Simulation summary

Within r2SCAN+U, MgCo₄P₈O₂₈ in P1, #1 is found to have an average partial charge on magnesium by Bader partitioning of 1.80 e, an average partial charge on cobalt by Bader partitioning of 1.87 e, an average partial charge on phosphorus by Bader partitioning of 3.88 e and an average partial charge on oxygen by Bader partitioning of -1.44 e.
Sr₂NF in Fd3̄m, #227 was studied in r²SCAN, where its B/G equals 1.59, its longitudinal acoustic velocity equals 4.99 km s⁻¹, its S-wave velocity VS equals 2.92 km s⁻¹, its mean acoustic wave velocity equals 3.24 km s⁻¹, its Debye temperature equals 362 K and its minimal lattice thermal conductivity (k_min) equals 0.85 W/m·K.
La₃As₂Se in Immm, #71 was studied in r2SCAN+rVV10, where its average partial charge on lanthanum by Bader partitioning equals 1.64 e, its average partial charge on arsenic by Bader partitioning equals -1.75 e and its average partial charge on selenium by Bader partitioning equals -1.41 e.
Al₃Co₂V in P4/mmm, #123 was studied in r²SCAN, where its V 3d orbital occupancy per atom equals 4.0, its vanadium 3d band centre (filled states only, Fermi level at zero) equals -1.60 eV, its Co 3d orbital occupancy per atom equals 8.1, its cobalt 3d band centre (filled states only, Fermi level at zero) equals -1.91 eV, its Al 3p orbital occupancy per atom equals 2.3 and its aluminum 3p band centre (filled states only, Fermi level at zero) equals -3.99 eV.
Within r²SCAN, SnNiCa in C2/m, #12 is found to have an unscreened Drude ħω_p of 3.63 eV, a smallest principal Drude plasma energy ħω_p of 2.77 eV, a lowest plasmon excitation energy of 12.40 eV, a Q_LSP (−ε′/ε″) at 633 nm of 0.17, a solar absorptivity of the opaque material of 46 % and a luminous transmittance of a 10 nm thick film of 37 %.
Within r²SCAN, CuPdNiSb in F4̄3m, #216 is found to have an unscreened Drude ħω_p of 6.57 eV, a lowest plasmon excitation energy of 14.82 eV, a solar absorptivity of the opaque material of 40 %, a luminous transmittance of a 10 nm thick film of 35 % and a mean imaginary part of the interband dielectric function from 800 to 2500 nm of 7.1.
Within r²SCAN, IrCoLa₂ in Amm2, #38 is found to have an intraband plasma frequency of 2.20 eV, an rms band velocity at the Fermi level of 2.54 ×10⁵ m/s, a product of electrical resistivity ρ and carrier mean free path λ of 28.2 ×10⁻¹⁶ Ω m², a ħω_p,min of 1.93 eV, a maximum plasma energy ħω_p of 2.33 eV and a ρ × λ (best axis) of 25.0 ×10⁻¹⁶ Ω m².
Within r²SCAN, Ta₂O₅ in C2/m, #12 is found to have a stiffness coefficient c11 of 187 GPa, a stiffness coefficient c12 of 120 GPa, a stiffness coefficient c13 of 85.0 GPa, a stiffness coefficient c22 of 230 GPa, a stiffness coefficient c23 of 73.9 GPa and a stiffness coefficient c33 of 98.3 GPa.